Computed values

Within DFT-LDA, a sheet of AlGaTe2 (remark: doubtful: it includes the strain energy of another functional's geometry) is found to have an E_mix (reference: AlTe and GaTe sheets of the same type) of -16.23 meV/atom.